HSE06 run on TiCoAl in I4mm, (100) surface, 7.0 Å film finished: electron work function = 3.9 eV
r²SCAN+rVV10 run on tetragonal WCo2Pt (1 0 0) surface in I-4m2, No. 119, 5.5 Å film finished: electron work function = 4.9 eV
LDA run on orthorhombic TiSiGe (0 1 0) surface in Fdd2, No. 43, 4.3 Å film finished: electron work function = 4.4 eV
rMS-RPBEl run on LaYO2, (11-20) film, about 13 Å thick (on the ordered crystal's own axes), with Lu for the outermost La finished: electron work function = 2.3 eV
PBEsol run on LaIn, (110)-oriented film, about 14 Å thick finished: electron work function = 3.2 eV
HSE06 run on monoclinic Pt5Al (1 0 0) surface in C2/m, No. 12, 11.5 Å film finished: electron work function = 5.4 eV
PBEsol run on orthorhombic LaIrAuAl5 (0 1 0) surface in Imm2, No. 44, 11.0 Å film finished: electron work function = 4.0 eV
v2-sregTM run on Hf2TiSe2Te4, neutral antisite titanium on the tellurium sublattice (next to 3 Hf) in a sheet, 27-atom cell (remark: doubtful) finished: electron work function = 4.4 eV
r²SCAN run on LaAu, (001)-oriented film, about 9 Å thick, with Si for the outermost Au finished: electron work function = 2.6 eV
HSEsol run on monoclinic Sc3Zn7Ga2 (1 0 0) surface in C2/m, No. 12, 4.2 Å film (remark: doubtful) finished: electron work function = 4.0 eV
HSE06 run on hexagonal Pd6Ge2Sb (10-10) surface in P-62m, No. 189, 18.5 Å film finished: electron work function = 4.6 eV
PBEsol run on Ag5Al3, (100)-oriented film, about 9 Å thick ({103} on the underlying tetragonal axes), with Cu for the outermost Ag finished: electron work function = 4.5 eV
HSE12s+SOC run on MgAg2Cu, (100) film, about 10 Å thick ({110} on the underlying tetragonal axes), with Au for the outermost Ag finished: electron work function = 4.2 eV
r²SCAN run on PdFeOTe in P4/nmm, (100) surface, 7.7 Å film finished: electron work function = 4.7 eV
r²SCAN+SOC run on monoclinic Sn6AsTe3S2 (0 1 0) surface in C2/m, No. 12, 19.1 Å film finished: electron work function = 4.6 eV
HSE06 run on tetragonal HfPd4Zn5 (1 1 0) surface in P4/mmm, No. 123, 6.5 Å film finished: electron work function = 4.4 eV
PBEsol run on HfZrTi2S8, antimony replacing titanium in a sheet, 1 in 6 finished: electron work function = 6.0 eV
HISS run on hexagonal Sc3IrGa5 (10-10) surface in P-62m, No. 189, 11.4 Å film finished: electron work function = 3.7 eV
LDA run on rhombohedral MgGa2Te4 in R-3m, No. 166, 2D sheet, 2 layers (remark: doubtful) finished: electron work function = 4.5 eV
r²SCAN run on HfVGa, (100)-oriented film, about 9 Å thick (on the ordered crystal's own axes), with Si for the outermost Ga (remark: doubtful) finished: electron work function = 3.9 eV
mBEEF run on Ir2Ni in I4/mmm, (110) surface, 9.5 Å film finished: electron work function = 5.5 eV
HSE12s run on monoclinic ordered Ga0.7Al0.3 (1 0 0) surface in C2/m, No. 12, 14.8 Å film finished: electron work function = 4.2 eV
HSE06 run on TaMoB in Cmcm, (001) surface, 6.3 Å film finished: electron work function = 3.8 eV
r²SCAN run on IrNi2Sb6 in P-31m, (11-20) surface, 6.6 Å film finished: electron work function = 4.6 eV
WC run on Mn2Ag2AlS6, (010)-oriented film, about 10 Å thick (on the ordered crystal's own axes) finished: electron work function = 5.4 eV
HSE06 run on Sc2SiS in R-3m, (11-20) surface, 7.4 Å film (remark: doubtful: this k-mesh is coarse for a metal) finished: electron work function = 4.0 eV
r²SCAN run on monoclinic Ca3Pd2Sn3 (0 1 0) surface in C2/m, No. 12, 4.6 Å film finished: electron work function = 3.5 eV
HSE06 run on tetragonal TiAu2Cu (1 1 0) surface in P4/mmm, No. 123, 6.3 Å film finished: electron work function = 4.4 eV
BEEF-vdW run on hexagonal LaAu2In (10-10) surface in P63/mmc, No. 194, 12.5 Å film finished: electron work function = 3.7 eV
HSE06 run on Ti3In, (001)-oriented film, about 10 Å thick ({10-10} on the underlying hexagonal axes), with Al for the outermost In finished: electron work function = 4.1 eV
optB88-vdW run on Ti3Ni3GeSi2, (10-10)-oriented film, about 10 Å thick (on the ordered crystal's own axes), with Pb for the outermost Si finished: electron work function = 3.7 eV
r²SCAN run on rhombohedral Ti3MoC3N (11-20) surface in R3m, No. 160, 4.5 Å film finished: electron work function = 4.0 eV